{"compound": "Mg substituting for Ti in amorphous Ti47N33O20", "system": "mean over sites", "method": "PBEsol on r2SCAN geometries", "remark": "not checked against measurements; a learned potential made the glass; some hops end in hardly any well; sites were chosen for an easy hop of the host's atom", "barrier to jump into a neighbouring Ti vacancy [eV]": 0.26}
{"compound": "Y on Ti's site in amorphous Ti38B25N37", "system": "mean over sites", "method": "RPBE on r2SCAN geometries", "remark": "not checked against measurements; a learned potential made the glass; sites were chosen for an easy hop of the host's atom", "barrier to jump into a neighbouring Ti vacancy [eV]": 0.31}
{"compound": "Ga on Ti's site in amorphous TiSi", "system": "mean over sites", "method": "PBEsol on r2SCAN geometries", "remark": "not checked against measurements; a learned potential made the glass; some hops end in hardly any well; only 2 sites gave a value; sites were chosen for an easy hop of the host's atom", "barrier to jump into a neighbouring Ti vacancy [eV]": 0.10}